Simulation summary

PBEsol gives the (11-20) rhombohedral Si5CGe4 surface (R3m) (film 3.8 angstroms in thickness) an electron affinity of 4.52 eV. PBEsol+D3(BJ) gives the (100) tetragonal Hg2MgSeTe2 surface (I-4m2) (film 9.2 angstroms in thickness) an electron affinity of 4.53 eV.